Computed values

According to HSE06 on r2SCAN geometries, a Zn atom (bonded to 4 O; 3.32 Å from the defect) at interstitial H (charge -1; as H on metal; nearest metals Zn at 1.7 Å, Zn at 1.7 Å, Zn at 2.6 Å, Zn at 2.8 Å and Zn at 3.3 Å) in amorphous InGaZnO4 (remark: such values missed their lab check; a learned potential made the glass; usually not the lowest form at this charge; includes a lasting rearrangement of the glass) has a ⁶⁷Zn C_Q of 21.0 MHz.